Calculated properties

harmonic transition-state theory on r2SCAN+rVV10//rev-vdW-DF2 predicts that the reaction CHCHCHCHCH* + O* → CHCHCCHCH* + OH* on the Mo(110) surface (remark: the same calculation in rev-vdW-DF2 missed its lab check on barriers) has a log10 of the forward rate coefficient in s⁻¹ per surface site at 200 °C, for unit coverages of the reactants of -0.6, a log10 of the forward rate coefficient in s⁻¹ per surface site at 300 °C, for unit coverages of the reactants of 1.8, a log10 of the forward rate coefficient in s⁻¹ per surface site at 400 °C, for unit coverages of the reactants of 3.5 and a log₁₀(k_−1/s⁻¹), reverse step, per site with θ = 1 for each reacting adsorbate, T = 300 °C of 6.6.
harmonic transition-state theory on RPBE//rev-vdW-DF2 predicts that CCC* dissociation into C2* and C* on Ru(10-15) has a log₁₀ of the forward rate constant k_f (s⁻¹) at 200 °C of 2.8, a log₁₀ of the forward rate constant k_f (s⁻¹) at 300 °C of 4.6, a log₁₀ of the forward rate constant k_f (s⁻¹) at 400 °C of 5.8 and a log₁₀(k_−1/s⁻¹), reverse step, per site with θ = 1 for each reacting adsorbate, T = 300 °C of -3.3.
harmonic transition-state theory on optB88-vdW//rev-vdW-DF2 predicts that the reaction CHC(CF3)O* → CC(CF3)O* + H* on Rh(111) (remark: the same calculation in rev-vdW-DF2 missed its lab check on barriers) has a log₁₀ of the forward rate constant k_f (s⁻¹) at 200 °C of 7.9, a log₁₀ of the forward rate constant k_f (s⁻¹) at 300 °C of 8.8, a log₁₀ of the forward rate constant k_f (s⁻¹) at 400 °C of 9.5 and a log₁₀(k_−1/s⁻¹), reverse step, per site with θ = 1 for each reacting adsorbate, T = 300 °C of 8.2.